## K$_{2}$H$_{2}$VOF$_{5}$ (space group C2/c), Pb substituting for vanadium (Pb$_{\mathrm{V}}$), 1 in every 4 substituted
HSE12s results
calculated ε(lowest unoccupied) − ε(highest occupied): 2.591 eV
cell spin magnetic moment: 5 μB
maximum spin magnetic moment on a single atom: 1.650 μB

## sodium thallium bromide Na$_{2}$Tl$_{3}$Br$_{5}$ (space group C2/m), (100) facet, thickness t = 12.7 Å
DFT-r2SCAN results
ionization energy: 5.98 eV

## Zn$_{3}$TeSe$_{2}$ (space group I2$_{1}$2$_{1}$2$_{1}$)
DFT-r2SCAN results
volume: 22.3 Å^3/atom

## Hf-Zn compound HfZn$_{8}$ (space group I4/mmm), neutral C interstitial defect (C$_{\mathrm{i}}$), in the hafnium-rich limit, using a cell of 27 atoms
DFT-r2SCAN results
ΔE$_{f}$: 1.21 eV

## W-Al compound W$_{3}$Al (space group Pm$\bar{3}$n)
BEEF-vdW results
near-Fermi-level density of states (DOS, window half-width ≈ 0.4 eV): 0.396 states/eV per atom

## Ca-La-Ag compound CaLa$_{4}$Ag$_{5}$ (space group P4/mmm), (110) facet, thickness t = 10.5 Å
BEEF-vdW results
remark: doubtful: it includes the strain energy of another functional's geometry
specific surface energy: 0.77 J m-2

## chromium iodide CrI$_{3}$ (space group P$\bar{3}$1m), neutral Cr vacancy (V$_{\mathrm{Cr}}$), simulation box of 24 atoms
HSE06+D3(BJ) results
calculated largest E$_{g}$ near the Fermi energy: 1.107 eV
calculated ε(lowest unoccupied) − ε(highest occupied): 0.000 eV
cell spin magnetic moment: 12 μB
maximum spin magnetic moment on a single atom: 3.223 μB
experimental value: undoped CrI3 (phase not stated): optical gap 1.3 eV (single crystal, 1.5 K, absorption edge, in saturating magnetic field, optical absorption)

## ScHf3N4 (space group Pm-3m), neutral N vacancy (next to 6 Hf), 32-atom cell
SCAN+rVV10 results
near-Fermi-level density of states (DOS, window half-width ≈ 0.4 eV): 0.275 states/eV per atom